DFT results

| compound | space group | case | functional | remark | result |
|---|---|---|---|---|---|
| antiperovskite Sc₃AlC | Pm3̄m | - | GGA-PBE | doubtful | D(E) averaged from about 0.2 eV below to about 0.2 eV above EF 0.196 states/eV per atom |
| CaRh2 | Fd-3m | at 2.5 GPa | GGA-PBE | - | D(E) averaged from about 0.2 eV below to about 0.2 eV above EF 1.065 states/eV per atom |
| Pt₂Ni₂SiGe₃ | Pm | - | revTPSS | - | D(E) averaged from about 0.2 eV below to about 0.2 eV above EF 0.335 states/eV per atom |
| WReS₄ | Cm | ε_biax = +3% in the (100) plane, all other strains zero | PBE+D3(BJ) | doubtful: the average over energy may be far from the value at the Fermi level itself, and can even change the other way | D(E) averaged from about 0.2 eV below to about 0.2 eV above EF 0.511 states/eV per atom |
| ZrCr₄N₅ | I4/mmm | fixed ZrTi₄N₅ cell | LDA | - | D(E) averaged from about 0.2 eV below to about 0.2 eV above EF 0.825 states/eV per atom; spin polarization around the Fermi energy 30.82 %; maximum site-projected spin moment 1.936 Bohr magnetons |
| CuGeO₂ | Cmc2₁ | - | LDA | - | D(E) averaged from about 0.2 eV below to about 0.2 eV above EF 0.318 states/eV per atom |
| HfVS₄ | - | free-standing 2D crystal, both in-plane lattice constants changed by +1% | RPBE | - | D(E) averaged from about 0.2 eV below to about 0.2 eV above EF 0.509 states/eV per atom; spin polarization around the Fermi energy 96.97 %; maximum site-projected spin moment 1.271 Bohr magnetons; strain-induced change in total energy 1.907 meV/atom; mean in-plane stress (σxx + σyy)/2 (negative in compression) 0.846 N/m |
| ReSTe | - | sheet | GGA-PBEsol | - | D(E) averaged from about 0.2 eV below to about 0.2 eV above EF 0.785 states/eV per atom; in-plane ⟨Y2D⟩ 97.54 N/m |
| ZrMoN₂ | P3̄m1 | - | SCAN | - | D(E) averaged from about 0.2 eV below to about 0.2 eV above EF 0.285 states/eV per atom |
| Fe₂CoPd | P4/mmm | under uniaxial strain of -3.6% in the [001] direction | GGA-PBE | - | D(E) averaged from about 0.2 eV below to about 0.2 eV above EF 0.683 states/eV per atom; mean carrier speed at the Fermi energy 3.479 10⁵ m/s; spin polarization around the Fermi energy -59.27 %; maximum site-projected spin moment 2.795 Bohr magnetons |
| CsCuI₃ | P6₃/mmc | - | LDA | - | D(E) averaged from about 0.2 eV below to about 0.2 eV above EF 0.910 states/eV per atom |
| Ga₃AsSb₂ | P3m1 | ε_biax = +3% in the (0001) plane, all other strains zero | PBE+D4 | - | D(E) averaged from about 0.2 eV below to about 0.2 eV above EF 0.045 states/eV per atom |
| FeCoNi₂ | F4̄3m | - | optB88-vdW | - | D(E) averaged from about 0.2 eV below to about 0.2 eV above EF 1.173 states/eV per atom; mean carrier speed at the Fermi energy 2.125 10⁵ m/s; spin polarization around the Fermi energy -70.32 %; maximum site-projected spin moment 2.664 Bohr magnetons |
| Ag₃Sn | Fm3̄m | - | WC | - | D(E) averaged from about 0.2 eV below to about 0.2 eV above EF 0.217 states/eV per atom; mean carrier speed at the Fermi energy 11.77 10⁵ m/s |
| TaTiPd₂Si₄ | Pm | at 2.5 gigapascals | GGA-PBE | - | D(E) averaged from about 0.2 eV below to about 0.2 eV above EF 0.364 states/eV per atom |
| TiTaNb2N4 | P2/m | at 2.5 GPa | LAK | - | D(E) averaged from about 0.2 eV below to about 0.2 eV above EF 0.446 states/eV per atom |
| NbW | R3̄m | - | GGA-PBE | - | D(E) averaged from about 0.2 eV below to about 0.2 eV above EF 1.155 states/eV per atom; energy relative to the Cmme phase 460.1 meV/atom |
| B2 ScRu | - | - | r²SCAN | - | D(E) averaged from about 0.2 eV below to about 0.2 eV above EF 0.856 states/eV per atom; mean carrier speed at the Fermi energy 5.498 10⁵ m/s |
| AgAlNCl | R3m | - | vdW-DF-cx | - | D(E) averaged from about 0.2 eV below to about 0.2 eV above EF 0.463 states/eV per atom |
| PdNi₂ | Immm | - | GGA-PBE | - | D(E) averaged from about 0.2 eV below to about 0.2 eV above EF 1.571 states/eV per atom; spin polarization around the Fermi energy -81.06 %; maximum site-projected spin moment 0.746 Bohr magnetons |
| rock-salt indium(II) telluride | - | at 2 gigapascals | LAK | - | D(E) averaged from about 0.2 eV below to about 0.2 eV above EF 0.481 states/eV per atom |
| Li₂CuInAs₂ | R3m | at 10 gigapascals | GGA-PBEsol | - | D(E) averaged from about 0.2 eV below to about 0.2 eV above EF 0.042 states/eV per atom |
| YInN₂ | P4/mmm | - | BLYP | doubtful | D(E) averaged from about 0.2 eV below to about 0.2 eV above EF 0.036 states/eV per atom |
| beta-brass (CuZn) | Pm-3m | - | AM05 | - | D(E) averaged from about 0.2 eV below to about 0.2 eV above EF 0.247 states/eV per atom; mean carrier speed at the Fermi energy 13.43 10⁵ m/s |